First-principles data

Cs2KGaAs2 (Ibam) was studied in r2SCAN+rVV10, where its hole effective mass along the c axis equals 0.90 m_e, its m_h* along a equals 1.1 m_e and its effective mass of holes in the b direction equals 2.2 m_e.

Within r2SCAN, ULiNa2Se4 (Fmmm, no. 69) is found to have an effective mass of holes in the b direction of 1.4 m_e, a hole effective mass along the c axis of 1.6 m_e and a m_h* along a of 2.4 m_e.

MgNaSbCl6 (P-31c, no. 163) was studied in r2SCAN+rVV10, where its hole effective mass m_h* in the (001) plane equals 5.6 m_e and its hole effective mass along the c axis equals 25 m_e.

Al2Ba3S6 (C2/c, no. 15) was studied in r2SCAN+rVV10, where its hole mass 6° off the c-axis equals 0.93 m_e, its effective mass of holes in the b direction equals 3.2 m_e and its hole effective mass at 6° from the normal to the bc plane equals 5.5 m_e.

C15H15IN2O4 (Cc, no. 9) was studied in r2SCAN+rVV10, where its m_h* along a equals 5.8 m_e and its effective mass of holes in the b direction equals 10 m_e.

ReLiKBr6 (P-31c, no. 163) was studied in r2SCAN+rVV10, where its hole effective mass m_h* in the (001) plane equals 6.2 m_e and its hole effective mass along the c axis equals 26 m_e.

Within r2SCAN+rVV10, C13H9NO6 (P-1) is found to have a hole eff. mass (16° from [1−11]) of 4.9 m_e, a hole eff. mass (17° from [1−1−1]) of 10 m_e and a hole eff. mass (21° from [110]) of 39 m_e.

Bi2SnTe4 (R-3m) was studied in r2SCAN+rVV10, where its hole effective mass m_h* in the (001) plane equals 0.23 m_e and its hole effective mass along the c axis equals 0.22 m_e.

SnCu2CsCl8 (P-1, no. 2) was studied in r2SCAN+rVV10, where its m_h* along [10−1] equals 1.3 m_e and its effective hole mass at 27 degrees from the direction perpendicular to the a–c plane equals 35 m_e.

PdNaCsAs2 (Cmcm, no. 63) was studied in r2SCAN+rVV10, where its hole effective mass along the c axis equals 0.24 m_e, its effective mass of holes in the b direction equals 2.0 m_e and its m_h* along a equals 5.6 m_e.

Within r2SCAN, CuScOS (R-3m) is found to have a hole effective mass m_h* in the (001) plane of 0.93 m_e and a hole effective mass along the c axis of 6.0 m_e.

Within r2SCAN+U, CoMn2Fe3(PO4)6 (P1) is found to have a hole eff. mass (15° from [1−11]) of 2.9 m_e, a hole eff. mass (19° from [011]) of 6.4 m_e and a hole eff. mass (9° from [110]) of 8.8 m_e.

Within r2SCAN+rVV10, MgCe2Rb2Se6 (C2/m, no. 12) is found to have an effective mass of holes in the b direction of 1.8 m_e, a m_h* along a of 2.2 m_e and an out-of-plane hole effective mass (⊥ ab) of 15 m_e.

MgV2O10P2 (P21/c, no. 14) was studied in r2SCAN+U, where its m_h* along a equals 16 m_e.

GaCe2LiS5 (Cmc21, no. 36) was studied in r2SCAN, where its m_h* along a equals 18 m_e.

Within r2SCAN, PuNpSc2O8 (Cmmm, no. 65) is found to have a m_h* along a of 1.8 m_e and an effective mass of holes in the b direction of 38 m_e.

Within r2SCAN+U, PaFeCo2O6 (R3, no. 146) is found to have a hole effective mass m_h* in the (001) plane of 8.3 m_e and a hole effective mass along the c axis of 7.7 m_e.

C18H14O4S3 (P21, no. 4) was studied in r2SCAN+rVV10, where its effective mass of holes in the b direction equals 26 m_e.

BaTi2F11 (Ima2) was studied in r2SCAN, where its hole effective mass along the c axis equals 4.2 m_e and its m_h* along a equals 21 m_e.

Na5TlBr6 (C2/m) was studied in r2SCAN+rVV10, where its hole eff. mass (4° from [101]) equals 1.0 m_e, its effective mass of holes in the b direction equals 4.0 m_e and its hole eff. mass (4° from [10−1]) equals 7.9 m_e.

Within r2SCAN, Al2ZnS4 (I-4, no. 82) is found to have a hole effective mass m_h* in the (001) plane of 1.9 m_e and a hole effective mass along the c axis of 2.1 m_e.

Within r2SCAN+rVV10, Ba2GaAsTe5 (Pnma) is found to have an effective mass of holes in the b direction of 1.7 m_e, a hole effective mass along the c axis of 3.1 m_e and a m_h* along a of 6.1 m_e.

MnTh2N4 (I4/mmm) was studied in r2SCAN, where its hole effective mass m_h* in the (001) plane equals 2.9 m_e and its hole effective mass along the c axis equals 0.19 m_e.

HgInUCl6 (P-31c) was studied in r2SCAN+rVV10, where its hole effective mass m_h* in the (001) plane equals 9.8 m_e and its hole effective mass along the c axis equals 2.4 m_e.

Mg3CaCs4F12 (R-3m, no. 166) was studied in r2SCAN, where its hole effective mass m_h* in the (001) plane equals 19 m_e.

Within r2SCAN+rVV10, InLa3S6 (Cmc21, no. 36) is found to have a hole effective mass along the c axis of 1.0 m_e, a m_h* along a of 2.0 m_e and an effective mass of holes in the b direction of 8.0 m_e.

ZrRb2Te3 (P21/c, no. 14) was studied in r2SCAN+rVV10, where its hole effective mass along the c axis equals 0.39 m_e, its effective mass of holes in the b direction equals 2.8 m_e and its effective hole mass m_h along the reciprocal axis a* equals 8.7 m_e.

BaHf(AsO4)2 (P-3) was studied in r2SCAN, where its hole effective mass m_h* in the (001) plane equals 4.1 m_e and its hole effective mass along the c axis equals 6.2 m_e.

GaLaTe2 (P21/m, no. 11) was studied in r2SCAN+rVV10, where its effective mass of holes in the b direction equals 0.17 m_e, its valence-band hole effective mass at an angle of 4° to the reciprocal axis c* equals 0.48 m_e and its hole effective mass m_h* at 4° from [100] equals 0.83 m_e.

Within r2SCAN, Al2B3O8H (Pnma, no. 62) is found to have a m_h* along a of 13 m_e, a hole effective mass along the c axis of 14 m_e and an effective mass of holes in the b direction of 24 m_e.

K2RbBN2 (I4/mmm, no. 139) was studied in r2SCAN, where its hole effective mass m_h* in the (001) plane equals 8.7 m_e and its hole effective mass along the c axis equals 1.5 m_e.

Within r2SCAN, Rb3Pa2UN6 (C2/m) is found to have a hole eff. mass (7° from [101]) of 18 m_e.